{"compound": "LaInO", "space_group": "P4/nmm, No. 129", "method": "Boltzmann equation in r2SCAN+rVV10", "mean fractional phonon linewidth ⟨Γ/ω⟩ at T = 300 K from vdW-corrected r²SCAN [%]": 11.1}
{"compound": "Y5CuTe4", "space_group": "C2/m, No. 12", "system": "temperature: 300", "method": "Boltzmann equation in r2SCAN+rVV10", "mean fractional phonon linewidth ⟨Γ/ω⟩ at T = 300 K from vdW-corrected r²SCAN [%]": 0.8, "relative coherence contribution to the lattice thermal conductivity at 300 K (BTE, r2SCAN) [%]": 4.20}
{"compound": "CuGeAsTe", "space_group": "Pca21, No. 29", "system": "temperature: 300", "method": "Boltzmann equation in r2SCAN+rVV10", "mean fractional phonon linewidth ⟨Γ/ω⟩ at T = 300 K from vdW-corrected r²SCAN [%]": 1.0}
{"compound": "AgCu2SbS4", "space_group": "I-4, No. 82", "system": "temperature: 300", "method": "Boltzmann equation in r2SCAN+rVV10", "mean fractional phonon linewidth ⟨Γ/ω⟩ at T = 300 K from vdW-corrected r²SCAN [%]": 3.2, "relative coherence contribution to the lattice thermal conductivity at 300 K (BTE, r2SCAN) [%]": 8.44}